DFT results

Task: estimate the WC result for Pd.
Answer: electronic density of states near the Fermi level (within about 0.2 eV) 2.117 states/eV per atom and average band velocity magnitude at EF 2.952 10⁵ m/s

Task: estimate the MS2 result for tetragonal K₂HgSnCl₆ (P4/mmm).
Answer: electronic density of states near the Fermi level (within about 0.2 eV) 0.077 states/eV per atom

Task: estimate the PW91 result for a 2D sheet of ordered TaSe₁.₅S₀.₅.
Answer: electronic density of states near the Fermi level (within about 0.2 eV) 0.713 states/eV per atom

Task: estimate the r2SCAN result for trigonal YAl₂Si₂ (P-3m1) ([1-100] axis strained uniaxially by +1.2%).
Answer: electronic density of states near the Fermi level (within about 0.2 eV) 0.301 states/eV per atom, total energy per atom referenced to zero strain 0.916 meV/atom and tension-positive uniaxial stress 1.317 GPa

Q: What does LDA give for Pt2Ni2Ga3Al3 (Pm) (+1.5% biaxial strain in the (001) plane)?
A: The electronic density of states near the Fermi level (within about 0.2 eV) is 0.231 states/eV per atom.

Q: What does vdW-DF-cx give for cubic ZrHg₃ (Pm-3m) (lattice parameters set to ZrIr₃ values)?
A: The electronic density of states near the Fermi level (within about 0.2 eV) is 0.655 states/eV per atom and the average band velocity magnitude at EF is 4.101 10⁵ m/s.

Q: What does PBE give for tetragonal Ni₅Zn₄Ga (P4/m) ([001] axis strained uniaxially by -1.2%)?
A: The electronic density of states near the Fermi level (within about 0.2 eV) is 0.495 states/eV per atom, the total energy per atom referenced to zero strain is 0.366 meV/atom and the tension-positive uniaxial stress is -1.012 GPa.

Q: What does WC give for orthorhombic HfSnSe₄ (Cmmm)?
A: The electronic density of states near the Fermi level (within about 0.2 eV) is 0.187 states/eV per atom.

Task: estimate the LAK result for AlAgO3 (Pm-3m).
Answer: electronic density of states near the Fermi level (within about 0.2 eV) 0.236 states/eV per atom

Q: What does PBE give for tetragonal ordered Zr₀.₅Ti₀.₅N (P4/mmm)?
A: The electronic density of states near the Fermi level (within about 0.2 eV) is 0.435 states/eV per atom, the average band velocity magnitude at EF is 6.998 10⁵ m/s, the direction-averaged ωp is 7.573 eV, the ωp (basal plane) is 7.552 eV, the ωp ∥ c is 7.615 eV and the bulk resistivity × MFP, directional mean is 6.512 10⁻¹⁶ Ω m².

Q: What does PBEsol give for cubic PtSn (Pm-3m) (lattice parameters set to CoSn values)?
A: The electronic density of states near the Fermi level (within about 0.2 eV) is 0.275 states/eV per atom, the average band velocity magnitude at EF is 10.77 10⁵ m/s, the shear modulus (VRH average) is 37.25 GPa, the polycrystalline Young's modulus (Hill) is 108.3 GPa, the C11 is 396.7 GPa and the C12 is 382.2 GPa.

Task: estimate the WC result for tetragonal Zr₂FeB₂ (P4/mbm).
Answer: electronic density of states near the Fermi level (within about 0.2 eV) 0.380 states/eV per atom, spin polarization near the Fermi level -0.84 % and highest spin moment of any atom 0.426 μB

Q: What does TPSS give for tetragonal HfPtS₄ (P-4m2)?
A: The electronic density of states near the Fermi level (within about 0.2 eV) is 0.490 states/eV per atom.

Task: estimate the PBE result for a 2D sheet of WNbS₃Se (in-plane uniaxial ε = +0.75%, ⊥ shortest lattice translation).
Answer: electronic density of states near the Fermi level (within about 0.2 eV) 0.513 states/eV per atom, total energy per atom referenced to zero strain 0.446 meV/atom and uniaxial membrane stress (negative in compression) 0.806 N/m

Task: estimate the r2SCAN result for tetragonal ordered Sn₀.₂₅Ge₀.₇₅ (P-4m2) (+2% (110) biaxial strain, out-of-plane dimension fixed).
Answer: electronic density of states near the Fermi level (within about 0.2 eV) 0.038 states/eV per atom, total energy per atom referenced to zero strain 8.866 meV/atom and avg. in-plane stress (+ = tension) 2.651 GPa

Q: What does PBEsol give for tetragonal NiAl₂ (I4/mmm)?
A: The electronic density of states near the Fermi level (within about 0.2 eV) is 0.268 states/eV per atom and the average band velocity magnitude at EF is 7.866 10⁵ m/s.